Calculations on a surface Al atom (bonded to F and 2 O, and to C of the adsorbate; 1.1 Å below the adsorbate-free surface's top heavy atom) beside reacted CF2 (split into CF (on Al and O) and F (on Al)) on amorphous Al2O3 with 7.2 F atoms/nm² (θ = 0.90 nm⁻²) with r2SCAN ΔSCF on r2SCAN+rVV10 geometries (remark: its lab check passed, but had no case like this; one small patch, and a learned potential made the glass; the surface is metastable, as it has a lower form; its calibration, in a metal, may not carry over; other products may be lower) yield an Al 2p3/2 BE (vs. E_vac of the adsorbate-free surface, one-point calibration to experiment) of 80.57 eV. With r2SCAN-D4//ωB97X-D3(BJ), we obtain for the homogeneous gas reaction in which IrCl3 oxidatively adds HI to afford IrHCl3I (remark: the same calculation in ωB97M-V missed its lab check on activation energies; strong spin-orbit coupling is left out) an enthalpy barrier at 298 K with respect to the free reactants on the triplet potential energy surface of -50.9 kJ mol⁻¹. Calculations on an In atom (bonded to 6 O; 3.60 Å from the defect) at an O vacancy holding one H (charge +1; as H on metal; the missing O was bonded to 4 In; nearest metals In at 1.9 Å, In at 2.1 Å, In at 2.4 Å, In at 2.6 Å and In at 3.3 Å) in amorphous In-Zn oxide (In:Zn = 2:1) with r²SCAN (remark: such values missed their lab check, which had only other elements; a learned potential made the glass) yield a nuclear quadrupole interaction constant C_Q(¹¹⁵In) of -128 MHz and a η (EFG) of 0.62. With r2SCAN ΔSCF, we obtain for the Ca–Al complex (Ca_Ga–Al_Ga) in beta-Ga2O3 (C2/m, #12) (charge -1, on the Ga site with 6 O at 1.94 to 2.07 Å, atom: Al with 6 O at 1.82 to 2.00 Å, part of the defect) (remark: such values missed their lab check, which had only other elements) an Al 2p core-level binding energy shift relative to substitutional Al on the Ga site in charge state 0 of -0.56 eV, an Al 2p initial-state CLS vs. Al_Ga (q = 0) of -0.56 eV and a final-state contribution to the Al 2p core-level shift relative to Al on the Ga site in charge state 0 of 0.00 eV. Calculations on perovskite-type SrZrO3 with 2 Na on the Sr sublattice and 1 vacancy on the O sublattice per 8 formula units (lowest-energy configuration found, zero stress, space group Pm, pseudocubic axes with a ≤ b ≤ c) with r2SCAN+rVV10 (remark: not checked against measurements; includes local shifts around the defects) yield an average Zr polar off-centering along a of 0.023 Å, an average polar shift of Zr in the b direction of 0.014 Å and an average polar shift of Zr in the c direction of 0.000 Å. With ωB97X-D3(BJ), we obtain for the product complex of the gas-phase protolysis Ir(EtCp)(CO)2 + CH3OH → Ir(CH3O)(CO)2 + EtCpH (singlet; EtCpH: 1-ethylcyclopentadiene) a H–C distance (bond formed in the reaction) of 1.10 Å and a Mayer bond order of the new H–C bond made by the reaction of 0.92. With LC-ωPBE-D3(BJ)/SMD//B3LYP-D4, we obtain for aqueous-phase rupture of the Si–O linkage by HF in gallium silicate modeled as the cluster SiF3-OGa(OH)2(H2O) (3 additional explicit water molecules, 1 M etchant, associative pathway, not the lowest path found) (remark: this method missed its lab check; the metal has fewer neighbors than in many solids, so may react far more easily than its film; the metal may hold too few waters; forms with a further bridge, which can be much lower, were left out) an overall free-energy barrier ΔG‡ (25 °C, largest climb from the reactants or any earlier minimum) of 40.5 kJ mol⁻¹. Calculations on F on O's site next to Si on Hf's site in monoclinic HfO2 (P21/c) (charge 0, spin 1/2, on the O site with 3 Hf at a mean 2.08 Å, about C1 symmetry, nucleus: Si with 3 O at 1.68 to 1.72 Å, part of the defect and with the most spin) with DD-PBE0 on HSE06 geometries yield a site spin magnetisation (Voronoi-cell integration) of 0.594 electrons. Calculations on the reaction NH3(g) → NH2* + H* (dissociative adsorption; NH2 goes to the Al atom and H to the N atom) at two top atoms that face each other across a trough (bare Al and bare N) on clean (10-10) surface of AlN (in-plane supercell area 1.23 nm²) with r2SCAN+rVV10 (remark: this method missed its lab check on barriers) yield an Ea (relative to the adsorbed state) of 0.14 eV, a TS energy vs. separated reactants of -1.81 eV and an activation energy of the reverse reaction of 0.28 eV. With RPBE//rev-vdW-DF2, we obtain for the reaction HMe-amd* → Me-amd* + H* on Co(0001) (HMe-amd: N,N'-dimethylacetamidine, Me-amd: N,N'-dimethylacetamidinate) a transition-state energy referenced to the vapour-phase reactant of 0.52 eV. With HSE06, we obtain for O on C's site next to S on C's site in 4H-SiC (P63mc) (4H polytype, charge +1, spin 1/2, on the hexagonal site of C and the hexagonal site of C, about C1 symmetry, nucleus: Si with 3 C at 1.83 to 1.85 Å and 1 S at 2.18 Å, 3.05 Å from the atom with the most spin) (remark: probably depends on the cell's size; sensitive to the k-mesh; rough, as it's sensitive to the k-mesh; the isotropic part lacks core polarization) an isotropic ²⁹Si hyperfine parameter A_iso of -6.96 MHz and an axial spin-dipolar term b of the ²⁹Si A-tensor (A∥ = a_iso + 2b) of -5.15 MHz. Calculations on a Zn atom (bonded to 4 O; to 5 O without the defect; 2.59 Å from the defect) at an O vacancy with one H 2.6 Å away (charge -1; as H on metal; the missing O was bonded to 2 In and 2 Zn; the metals nearest to the vacant site are In at 1.6 Å, In at 1.9 Å, Zn at 2.6 Å, Zn at 2.7 Å and Zn at 2.9 Å) in amorphous indium gallium zinc oxide with an atomic ratio of In:Ga:Zn = 5:1:6 with LAK on r2SCAN geometries (remark: such values missed their lab check; a learned potential made the glass; it may ionize in a larger cell; metals trap two of the electrons, and in HSE06 such forms are almost never as stable as charge +1) yield a C_Q(⁶⁷Zn) of 31.9 MHz.